Simulation summary

## ScRh3Ge2 (Imma)
DFT (r2SCAN) results
volume: 16 Å³ per atom

## Ga₂Ti₅ (Imma, orthorhombic)
DFT (PBEsol) results
bulk modulus: 127 GPa

## WCuGdKO₆ (P1, triclinic)
hybrid DFT (HSE06) results
calculated least direct gap: 3.73 eV
density: 7.24 g/cm³
energy above competing phases: 80 meV/atom

## SnGe2Se6 (I-42d)
DFT (r2SCAN) results
formation energy: -0.3 eV per atom

## AlCo₅Y₁₂ (Immm, orthorhombic)
DFT (r2SCAN) results
bulk modulus: 55 GPa

## WO3 (Pmn21)
DFT (r2SCAN) results
formation energy: -2.3 eV per atom
observed: WO3 (yellow, P21/c): formation enthalpy -840 kJ/mol (298 K)

## AuSr₂O₂Cl (R-3m, rhombohedral), (0001) surface
DFT (r2SCAN) results
surface energy: 0.5 J/m²

## Cr₂GeO₆ (Cmmm, orthorhombic), (1 0 0) surface
DFT (r2SCAN) results
surface energy: 1.1 J/m²

## scandium oxyiodide (P2₁/c, monoclinic)
hybrid DFT (HSE06) results
calculated band gap: 3.2 eV

## CdK₂O₂ (C2/c, monoclinic)
DFT (r2SCAN) results
net magnetic moment: 0.0 μB per atom

## TlInB₂O₆ (R32, rhombohedral)
hybrid DFT (HSE06) results
formation energy: -1.9 eV per atom

## NiBi₂O₄ (P4/ncc, tetragonal)
r²SCAN+rVV10 results
bulk modulus: 78 GPa

## Co3Pd (P4/nmm)
DFT (r2SCAN) results
bulk modulus: 190 GPa

## Ni₉Ge₄B₂ (I-42m, tetragonal)
DFT (r2SCAN) results
volume: 11 Å³ per atom

## La2HgO2 (I4/mmm)
DFT (r2SCAN) results
formation energy: -2.7 eV per atom

## Zn₄Pd₆Rh₄CsAs₄ (P4/mmm, tetragonal)
r²SCAN+rVV10 results
density: 8.93 g/cm³
energy above competing phases: 36 meV/atom
cohesive energy: 4.23 eV/atom
states at Fermi level: 0.27 per eV per atom